First-principles data

trigonal Pt₃Ag₂ in P3̄m1, No. 164 was studied in HSE06 (remark: doubtful: it includes the strain energy of another functional's geometry), where its heat of formation equals -0.04 eV/atom.

Within r2SCAN, tetragonal Sc₈AsP₃Sb₄ in I4/mmm, No. 139 is found to have a heat of formation of -1.30 eV/atom.

Within MACE-MPA-0 (machine-learned potential), Ti4NiAl7 in Immm is found to have an isotropic shear modulus μ (Hill approximation) of 77.78 GPa, a VRH-averaged elastic modulus E of 195.8 GPa, a ν_H of 0.259, an isotropic aggregate V_P of 7.757 km/s, a transverse elastic wave velocity in the polycrystal of 4.426 km/s and a Debye temperature Θ_D from the average sound velocity of 589.9 K.

the rhombohedral Cu₇In₆(101̄1) surface in R3̄m, No. 166 (4.4 Å slab) was studied in r²SCAN+D3(BJ)-ATM, where its E_surf equals 1.00 J m⁻².

Within r2SCAN, tin replacing phosphorus (Sn_P) in rhombohedral Sr₂CaP₂O₈ in R3̄m, No. 166 (1-in-8 replacement) is found to have a total spin magnetic moment of the cell of 1 Bohr magnetons and a maximum local spin moment of 0.382 Bohr magnetons.

Within WC, orthorhombic Co₅NiGa₆ in Cmmm, No. 65 is found to have a magnetization M of 0.12 μB per atom.

Within r²SCAN+SOC, Ag substituting for Pd (next to 8 Au and 4 Pd) in Pd3Au4Bi in I4/mmm (1 in 15) (remark: doubtful: it includes the strain energy of another functional's geometry) is found to have a substitutional energy of 0.03 eV.

Within PBEsol, the (11-20) surface of SrCoNi2 in R-3m (8.0 Å film) is found to have a work function of 3.58 eV.

Be2HgZnS4 in Cm was studied in MACE-MPA-0 (machine-learned potential), where its isotropic shear modulus μ (Hill approximation) equals 32.25 GPa, its VRH-averaged elastic modulus E equals 84.05 GPa, its ν_H equals 0.303, its isotropic aggregate V_P equals 4.997 km/s, its transverse elastic wave velocity in the polycrystal equals 2.655 km/s and its Debye temperature Θ_D from the average sound velocity equals 332.8 K.

Within r2SCAN, a neutral cadmium vacancy defect (Vac_Cd) in orthorhombic Cd₂HgS₂Te in Imm2, No. 44 (30 atoms per supercell) is found to have a mean outward displacement of first-shell atoms from the defect site of -0.136 angstrom and a maximum atomic displacement in the host lattice of 0.379 angstrom.

Within optB88-vdW, platinum replacing titanium (Pt_Ti) (3-fold site) in rhombohedral Ti₈C₅ in R3̄m, No. 166 (1-in-16 replacement) (remark: doubtful: it includes the strain energy of another functional's geometry) is found to have a substitutional energy of 0.96 eV.

Phosphorus replacing oxygen (P_O) (5-fold site) in perovskite lanthanum scandium oxide (x_P = 8.33%) was studied in r2SCAN, where its total spin magnetic moment of the cell equals 1 Bohr magnetons and its maximum local spin moment equals 0.466 Bohr magnetons.